Calculated properties

Crystal	Space group	Theory	Remark	Mean altermagnetic splitting in HSE06 [eV]
FeTaO4	P-421m	a test of r2SCAN+rVV10's magnetic order (no splitting calculated)	-	0.000
Cr1 Cu1 O5 V1	C2/c, monoclinic	a study of an altermagnet's splitting in HSE06 (with r2SCAN's k-mesh correction)	from a coarse k-mesh	0.073
Br5 F2 K1 Mo2	C2, monoclinic	a study of an altermagnet's splitting in HSE06 (with r2SCAN's k-mesh correction)	from a coarse k-mesh	0.039
As1 Cu1 Fe1 O5	C2/c, monoclinic	a study of an altermagnet's splitting in HSE06 (with r2SCAN+rVV10's k-mesh correction)	-	0.083
olivine-type Fe2SiSe4	-	a study of an altermagnet's splitting in HSE06 (with r2SCAN's k-mesh correction)	from a coarse k-mesh	0.024
Ba2 H5 Ni1	Pmn2_1, orthorhombic	a test of r2SCAN's magnetic order (no splitting calculated)	-	0.000
Mn1 O3 Po1	Pnma, orthorhombic	a study of an altermagnet's splitting in HSE06 (with r2SCAN+U's k-mesh correction)	from a coarse k-mesh	0.017
LaMoO3	Pnma	a study of an altermagnet's splitting in HSE06 (with r2SCAN+U's k-mesh correction)	-	0.010
Cl6 Fe1 Mn2	Pnnm, orthorhombic	a study of an altermagnet's splitting in HSE06 (with r2SCAN+U+rVV10's k-mesh correction)	from a coarse k-mesh	0.089
Ag1 Mn1 Na1 Te2	Fdd2, orthorhombic	a study of an altermagnet's splitting in HSE06 (with r2SCAN's k-mesh correction)	from a coarse k-mesh	0.074
Cr1 F3 Na1	Cc, monoclinic	a test of r2SCAN's magnetic order (no splitting calculated)	-	0.000
Ba1 O6 Ru2	P-31m, trigonal	a test of r2SCAN's magnetic order (no splitting calculated)	-	0.000
Cl6 Cr1 Ni2	Pnnm, orthorhombic	a study of an altermagnet's splitting in HSE06 (with r2SCAN+U+rVV10's k-mesh correction)	from a coarse k-mesh	0.103
KCuMnTe2	I-4m2	a test of r2SCAN's magnetic order (no splitting calculated)	-	0.000
Na2Mn2MoN4	I-42m	a study of an altermagnet's splitting in HSE06 (with r2SCAN's k-mesh correction)	-	0.380
Cu2 Mg1 Mn1 P2	Pmn2_1, orthorhombic	a study of an altermagnet's splitting in HSE06 (with r2SCAN's k-mesh correction)	-	0.082
Fe2 Ge1 O5	C2/c, monoclinic	a test of r2SCAN+U's magnetic order (no splitting calculated)	-	0.000
Li1 Mn1 P1	P4/nmm, tetragonal	a test of r2SCAN+rVV10's magnetic order (no splitting calculated)	-	0.000
Cu9O2(PO4)4(OH)2	P-1	a test of r2SCAN's magnetic order (no splitting calculated)	-	0.000
Cu1 F6 Fe1 Rb1	P1, triclinic	a test of r2SCAN+rVV10's magnetic order (no splitting calculated)	-	0.000
VF4	Fdd2	a test of r2SCAN+U+rVV10's magnetic order (no splitting calculated)	-	0.000
H1 Mn2 Na1 O2	Imm2, orthorhombic	a test of r2SCAN's magnetic order (no splitting calculated)	-	0.000
Cs2 H1 Mn4 Sb3	Amm2, orthorhombic	a test of r2SCAN+rVV10's magnetic order (no splitting calculated)	-	0.000
I2 Mo1 Nb1 Se2	Imm2, orthorhombic	a test of r2SCAN+rVV10's magnetic order (no splitting calculated)	-	0.000
Mn2HF3	P21	a test of r2SCAN+U's magnetic order (no splitting calculated)	-	0.000
NaBiCu2O4	Imm2	a study of an altermagnet's splitting in HSE06 (with r2SCAN's k-mesh correction)	-	0.043
Cu1 K1 Mn1 S2	P4_2/mmc, tetragonal	a test of r2SCAN's magnetic order (no splitting calculated)	-	0.000
F4 Fe1 Li1	Pbcn, orthorhombic	a test of r2SCAN+U's magnetic order (no splitting calculated)	-	0.000
CoSnO3	R3c	a study of an altermagnet's splitting in HSE06 (with r2SCAN's k-mesh correction)	from a coarse k-mesh	0.019
As2 Co1 O4	P4_2/mbc, tetragonal	a study of an altermagnet's splitting in HSE06 (with r2SCAN+U's k-mesh correction)	from a coarse k-mesh	0.028
As1 Li1 Mn1	P4_222, tetragonal	a study of an altermagnet's splitting in HSE06 (with r2SCAN's k-mesh correction)	-	0.033
Ac1 Bi1 Fe2 O6	Cm, monoclinic	a study of an altermagnet's splitting in HSE06 (with r2SCAN's k-mesh correction)	from a coarse k-mesh	0.084